Relaxed structures from a DFT study of C6H6 adsorbed on Mo/Si-terminated tetragonal MoSi2(110)

They can include metastable forms and reference structures, such as a clean host or a free molecule. Learned potentials proposed many of the starting structures, and made any amorphous part.

A slab (C6H6Mo28Si56), relaxed in rev-vdW-DF2 with the first 42 atoms held:
96
Lattice="12.0174 0 0 -6.0044 10.4182 0 0 0 25" pbc="T T F"
Si 10.746 0.245 6
Mo 8.155 0.744 6
Si 5.564 1.243 6
Si 3.021 1.733 6
Mo 0.43 2.232 6
Si 9.857 2.732 6
Si 7.314 3.222 6
Mo 4.723 3.721 6
Si 2.132 4.22 6
Si -0.411 4.71 6
Mo -3.002 5.209 6
Si 6.424 5.708 6
Si 3.881 6.198 6
Mo 1.29 6.697 6
Si -1.301 7.197 6
Si -3.844 7.686 6
Mo 5.583 8.186 6
Si 2.992 8.685 6
Si 0.449 9.175 6
Mo -2.142 9.674 6
Si -4.733 10.173 6
Mo 0 0 8.274
Si 9.426 0.499 8.274
Si 6.884 0.989 8.274
Mo 4.293 1.488 8.274
Si 1.702 1.988 8.274
Si -0.841 2.477 8.274
Mo 8.585 2.977 8.274
Si 5.994 3.476 8.274
Si 3.451 3.966 8.274
Mo 0.86 4.465 8.274
Si -1.731 4.964 8.274
Si 7.744 5.454 8.274
Mo 5.153 5.953 8.274
Si 2.562 6.452 8.274
Si 0.019 6.942 8.274
Mo -2.572 7.441 8.274
Si 6.854 7.941 8.274
Si 4.312 8.431 8.274
Mo 1.721 8.93 8.274
Si -0.871 9.429 8.274
Si -3.413 9.919 8.274
Mo 8.156 0.745 10.52
Mo 0.43 2.233 10.519
Mo 4.72 3.711 10.529
Mo -3.003 5.209 10.514
Mo 1.29 6.696 10.514
Mo 5.584 8.187 10.515
Mo -2.139 9.682 10.52
Si 10.744 0.245 10.571
Si 5.563 1.245 10.581
Si 3.023 1.733 10.581
Si 9.857 2.733 10.572
Si 7.315 3.222 10.568
Si 2.132 4.22 10.568
Si -0.411 4.71 10.569
Si 6.425 5.71 10.567
Si 3.882 6.2 10.567
Si -1.3 7.194 10.567
Si -3.844 7.685 10.567
Si 2.993 8.684 10.569
Si 0.449 9.174 10.563
Si -4.733 10.173 10.563
Mo 8.584 2.983 12.723
Mo 0.861 4.468 12.721
Mo 5.154 5.958 12.718
Mo -2.572 7.443 12.718
Mo 1.719 8.926 12.716
Mo -6.003 10.415 12.715
Si 9.401 0.504 12.839
Si 6.915 0.983 12.812
Mo 4.29 1.474 12.788
Si 1.67 1.987 12.812
Si -0.816 2.472 12.836
Si 5.979 3.498 12.819
Si 3.475 3.985 12.82
Si -1.753 4.964 12.819
Si 7.77 5.457 12.826
Si 2.539 6.454 12.825
Si 0.045 6.942 12.826
Si 6.828 7.943 12.829
Si 4.335 8.435 12.823
Si -0.894 9.41 12.809
Si -3.397 9.898 12.808
H 5.704 2.046 15.44
H 3.259 2.548 15.434
C 3.604 1.519 15.55
C 4.982 1.237 15.555
C 2.685 0.505 15.898
H 1.616 0.733 15.915
H 0.494 10.15 15.927
C -0.578 10.361 15.905
C -1.492 9.372 16.234
C -2.871 9.654 16.231
H -1.141 8.374 16.503
H -3.587 8.874 16.498

A slab (C6H6Mo28Si56), relaxed in rev-vdW-DF2 with the first 42 atoms held:
96
Lattice="12.0174 0 0 -6.0044 10.4182 0 0 0 25" pbc="T T F"
Si 10.746 0.245 6
Mo 8.155 0.744 6
Si 5.564 1.243 6
Si 3.021 1.733 6
Mo 0.43 2.232 6
Si 9.857 2.732 6
Si 7.314 3.222 6
Mo 4.723 3.721 6
Si 2.132 4.22 6
Si -0.411 4.71 6
Mo -3.002 5.209 6
Si 6.424 5.708 6
Si 3.881 6.198 6
Mo 1.29 6.697 6
Si -1.301 7.197 6
Si -3.844 7.686 6
Mo 5.583 8.186 6
Si 2.992 8.685 6
Si 0.449 9.175 6
Mo -2.142 9.674 6
Si -4.733 10.173 6
Mo 0 0 8.274
Si 9.426 0.499 8.274
Si 6.884 0.989 8.274
Mo 4.293 1.488 8.274
Si 1.702 1.988 8.274
Si -0.841 2.477 8.274
Mo 8.585 2.977 8.274
Si 5.994 3.476 8.274
Si 3.451 3.966 8.274
Mo 0.86 4.465 8.274
Si -1.731 4.964 8.274
Si 7.744 5.454 8.274
Mo 5.153 5.953 8.274
Si 2.562 6.452 8.274
Si 0.019 6.942 8.274
Mo -2.572 7.441 8.274
Si 6.854 7.941 8.274
Si 4.312 8.431 8.274
Mo 1.721 8.93 8.274
Si -0.871 9.429 8.274
Si -3.413 9.919 8.274
Mo 8.155 0.745 10.519
Mo 0.428 2.223 10.529
Mo 4.722 3.721 10.514
Mo -3.003 5.208 10.514
Mo 1.291 6.699 10.515
Mo 5.585 8.194 10.52
Mo -2.141 9.675 10.52
Si 10.748 0.245 10.58
Si 5.565 1.244 10.572
Si 3.022 1.734 10.568
Si 9.856 2.731 10.568
Si 7.313 3.222 10.568
Si 2.132 4.222 10.567
Si -0.411 4.712 10.567
Si 6.425 5.706 10.567
Si 3.881 6.197 10.567
Si -1.3 7.196 10.569
Si -3.843 7.686 10.563
Si 2.992 8.684 10.563
Si 0.447 9.175 10.571
Si -4.734 10.175 10.581
Mo 4.291 1.494 12.723
Mo 8.586 2.979 12.721
Mo 0.861 4.47 12.718
Mo 5.153 5.955 12.718
Mo -2.574 7.437 12.716
Mo 1.722 8.927 12.715
Si 9.394 0.499 12.811
Si 6.909 0.984 12.836
Si 1.686 2.01 12.82
Si -0.818 2.498 12.819
Si 5.972 3.475 12.819
Si 3.477 3.969 12.827
Si -1.754 4.966 12.825
Si 7.769 5.454 12.826
Si 2.535 6.455 12.829
Si 0.042 6.947 12.823
Si 6.83 7.922 12.808
Si 4.327 8.409 12.808
Si -0.896 9.434 12.838
Si -3.382 9.912 12.813
Mo 6.01 10.404 12.788
H 1.424 0.523 15.438
H 11.01 1.083 15.431
C 11.329 0.046 15.546
C -5.322 10.149 15.552
H -3.843 8.608 15.925
C -4.909 8.845 15.902
C 4.381 9.473 15.894
H 3.318 9.727 15.911
C 6.17 7.877 16.231
C 4.799 8.193 16.227
H 6.496 6.871 16.501
H 4.063 7.431 16.494

A slab (C6H6Mo28Si56), relaxed in rev-vdW-DF2 with the first 42 atoms held:
96
Lattice="12.0174 0 0 -6.0044 10.4182 0 0 0 25" pbc="T T F"
Si 10.746 0.245 6
Mo 8.155 0.744 6
Si 5.564 1.243 6
Si 3.021 1.733 6
Mo 0.43 2.232 6
Si 9.857 2.732 6
Si 7.314 3.222 6
Mo 4.723 3.721 6
Si 2.132 4.22 6
Si -0.411 4.71 6
Mo -3.002 5.209 6
Si 6.424 5.708 6
Si 3.881 6.198 6
Mo 1.29 6.697 6
Si -1.301 7.197 6
Si -3.844 7.686 6
Mo 5.583 8.186 6
Si 2.992 8.685 6
Si 0.449 9.175 6
Mo -2.142 9.674 6
Si -4.733 10.173 6
Mo 0 0 8.274
Si 9.426 0.499 8.274
Si 6.884 0.989 8.274
Mo 4.293 1.488 8.274
Si 1.702 1.988 8.274
Si -0.841 2.477 8.274
Mo 8.585 2.977 8.274
Si 5.994 3.476 8.274
Si 3.451 3.966 8.274
Mo 0.86 4.465 8.274
Si -1.731 4.964 8.274
Si 7.744 5.454 8.274
Mo 5.153 5.953 8.274
Si 2.562 6.452 8.274
Si 0.019 6.942 8.274
Mo -2.572 7.441 8.274
Si 6.854 7.941 8.274
Si 4.312 8.431 8.274
Mo 1.721 8.93 8.274
Si -0.871 9.429 8.274
Si -3.413 9.919 8.274
Mo 8.155 0.743 10.514
Mo 0.431 2.234 10.515
Mo 4.725 3.729 10.52
Mo -3.001 5.21 10.52
Mo 1.29 6.698 10.519
Mo 5.58 8.176 10.529
Mo -2.142 9.674 10.514
Si 10.746 0.247 10.567
Si 5.565 1.241 10.567
Si 3.021 1.732 10.567
Si 9.857 2.731 10.569
Si 7.314 3.221 10.563
Si 2.131 4.219 10.562
Si -0.413 4.71 10.571
Si 6.423 5.71 10.581
Si 3.883 6.198 10.58
Si -1.3 7.198 10.572
Si -3.842 7.687 10.567
Si 2.992 8.684 10.568
Si 0.449 9.175 10.569
Si -4.732 10.175 10.567
Mo 0.002 0.004 12.718
Mo 4.293 1.49 12.718
Mo 8.584 2.973 12.716
Mo 0.862 4.461 12.716
Mo -2.573 7.448 12.723
Mo 1.721 8.932 12.721
Si 9.404 0.501 12.825
Si 6.91 0.989 12.827
Si 1.675 1.989 12.829
Si -0.818 2.481 12.823
Si 5.971 3.457 12.81
Si 3.467 3.945 12.806
Si -1.756 4.97 12.838
Si 7.775 5.448 12.812
Mo 5.151 5.939 12.788
Si 2.53 6.451 12.812
Si 0.044 6.937 12.836
Si 6.84 7.964 12.816
Si 4.336 8.45 12.822
Si -0.892 9.429 12.819
Si -3.387 9.922 12.826
H 6.49 6.592 15.434
H 4.023 6.967 15.434
C 5.811 5.746 15.547
C 4.42 5.958 15.551
H 7.403 4.32 15.91
C 6.322 4.476 15.894
C 3.555 4.899 15.905
H 2.477 5.073 15.928
C 5.461 3.442 16.229
C 4.07 3.654 16.235
H 5.864 2.463 16.496
H 3.396 2.84 16.507

A slab (C6H6Mo28Si56), relaxed in rev-vdW-DF2 with the first 42 atoms held:
96
Lattice="12.0174 0 0 -6.0044 10.4182 0 0 0 25" pbc="T T F"
Si 10.746 0.245 6
Mo 8.155 0.744 6
Si 5.564 1.243 6
Si 3.021 1.733 6
Mo 0.43 2.232 6
Si 9.857 2.732 6
Si 7.314 3.222 6
Mo 4.723 3.721 6
Si 2.132 4.22 6
Si -0.411 4.71 6
Mo -3.002 5.209 6
Si 6.424 5.708 6
Si 3.881 6.198 6
Mo 1.29 6.697 6
Si -1.301 7.197 6
Si -3.844 7.686 6
Mo 5.583 8.186 6
Si 2.992 8.685 6
Si 0.449 9.175 6
Mo -2.142 9.674 6
Si -4.733 10.173 6
Mo 0 0 8.274
Si 9.426 0.499 8.274
Si 6.884 0.989 8.274
Mo 4.293 1.488 8.274
Si 1.702 1.988 8.274
Si -0.841 2.477 8.274
Mo 8.585 2.977 8.274
Si 5.994 3.476 8.274
Si 3.451 3.966 8.274
Mo 0.86 4.465 8.274
Si -1.731 4.964 8.274
Si 7.744 5.454 8.274
Mo 5.153 5.953 8.274
Si 2.562 6.452 8.274
Si 0.019 6.942 8.274
Mo -2.572 7.441 8.274
Si 6.854 7.941 8.274
Si 4.312 8.431 8.274
Mo 1.721 8.93 8.274
Si -0.871 9.429 8.274
Si -3.413 9.919 8.274
Mo 8.155 0.743 10.514
Mo 0.431 2.233 10.515
Mo 4.725 3.729 10.52
Mo -3.002 5.21 10.52
Mo 1.29 6.698 10.518
Mo 5.58 8.176 10.529
Mo -2.142 9.674 10.514
Si 10.746 0.247 10.567
Si 5.565 1.241 10.567
Si 3.021 1.732 10.567
Si 9.857 2.731 10.569
Si 7.314 3.221 10.564
Si 2.131 4.219 10.562
Si -0.413 4.71 10.571
Si 6.423 5.71 10.581
Si 3.883 6.199 10.58
Si -1.3 7.198 10.572
Si -3.842 7.687 10.567
Si 2.992 8.684 10.569
Si 0.449 9.175 10.568
Si -4.732 10.175 10.567
Mo 0.002 0.004 12.718
Mo 4.293 1.49 12.718
Mo 8.584 2.973 12.716
Mo 0.862 4.461 12.716
Mo -2.573 7.448 12.723
Mo 1.721 8.932 12.721
Si 9.404 0.5 12.825
Si 6.91 0.989 12.827
Si 1.675 1.989 12.829
Si -0.818 2.481 12.823
Si 5.97 3.457 12.811
Si 3.467 3.944 12.805
Si -1.757 4.97 12.839
Si 7.775 5.448 12.813
Mo 5.15 5.939 12.788
Si 2.529 6.451 12.81
Si 0.044 6.937 12.836
Si 6.84 7.963 12.815
Si 4.336 8.45 12.824
Si -0.892 9.429 12.819
Si -3.387 9.923 12.826
H 6.408 6.644 15.434
H 3.93 6.936 15.438
C 5.757 5.775 15.546
C 4.36 5.941 15.557
H 7.396 4.4 15.899
C 6.311 4.522 15.889
C 3.532 4.855 15.912
H 2.448 4.994 15.94
C 5.485 3.459 16.225
C 4.088 3.627 16.238
H 5.92 2.493 16.487
H 3.442 2.791 16.511

A slab (C6H6Mo28Si56), relaxed in rev-vdW-DF2 with the first 42 atoms held:
96
Lattice="12.0174 0 0 -6.0044 10.4182 0 0 0 25" pbc="T T F"
Si 10.746 0.245 6
Mo 8.155 0.744 6
Si 5.564 1.243 6
Si 3.021 1.733 6
Mo 0.43 2.232 6
Si 9.857 2.732 6
Si 7.314 3.222 6
Mo 4.723 3.721 6
Si 2.132 4.22 6
Si -0.411 4.71 6
Mo -3.002 5.209 6
Si 6.424 5.708 6
Si 3.881 6.198 6
Mo 1.29 6.697 6
Si -1.301 7.197 6
Si -3.844 7.686 6
Mo 5.583 8.186 6
Si 2.992 8.685 6
Si 0.449 9.175 6
Mo -2.142 9.674 6
Si -4.733 10.173 6
Mo 0 0 8.274
Si 9.426 0.499 8.274
Si 6.884 0.989 8.274
Mo 4.293 1.488 8.274
Si 1.702 1.988 8.274
Si -0.841 2.477 8.274
Mo 8.585 2.977 8.274
Si 5.994 3.476 8.274
Si 3.451 3.966 8.274
Mo 0.86 4.465 8.274
Si -1.731 4.964 8.274
Si 7.744 5.454 8.274
Mo 5.153 5.953 8.274
Si 2.562 6.452 8.274
Si 0.019 6.942 8.274
Mo -2.572 7.441 8.274
Si 6.854 7.941 8.274
Si 4.312 8.431 8.274
Mo 1.721 8.93 8.274
Si -0.871 9.429 8.274
Si -3.413 9.919 8.274
Mo 8.156 0.745 10.515
Mo 0.433 2.24 10.52
Mo 4.723 3.722 10.52
Mo -3.003 5.209 10.518
Mo 1.288 6.688 10.529
Mo 5.582 8.186 10.514
Mo -2.142 9.673 10.514
Si 10.745 0.244 10.567
Si 5.565 1.243 10.569
Si 3.021 1.733 10.564
Si 9.856 2.731 10.562
Si 7.312 3.221 10.571
Si 2.13 4.221 10.581
Si -0.41 4.71 10.58
Si 6.425 5.71 10.572
Si 3.883 6.199 10.567
Si -1.301 7.196 10.569
Si -3.844 7.687 10.568
Si 2.993 8.687 10.566
Si 0.449 9.177 10.567
Si -4.732 10.171 10.567
Mo 0.001 0.002 12.718
Mo 4.292 1.484 12.716
Mo 8.587 2.973 12.716
Mo 5.152 5.96 12.723
Mo -2.572 7.444 12.721
Mo 1.722 8.934 12.718
Si 9.4 0.5 12.83
Si 6.907 0.992 12.823
Si 1.678 1.969 12.812
Si -0.826 2.456 12.805
Si 5.968 3.481 12.839
Si 3.483 3.96 12.813
Mo 0.857 4.451 12.787
Si -1.764 4.963 12.81
Si 7.769 5.449 12.837
Si 2.548 6.475 12.814
Si 0.044 6.961 12.825
Si 6.832 7.941 12.82
Si 4.338 8.434 12.826
Si -0.893 9.43 12.825
Si -3.387 9.919 12.827
H 2.071 5.199 15.435
H -0.415 5.415 15.442
C 1.448 4.311 15.549
C 0.047 4.434 15.564
H 3.128 2.987 15.896
C 2.04 3.075 15.89
C -0.748 3.324 15.921
H -1.835 3.429 15.953
C 1.248 1.988 16.228
C -0.153 2.113 16.245
H 1.713 1.035 16.488
H 11.244 1.258 16.52
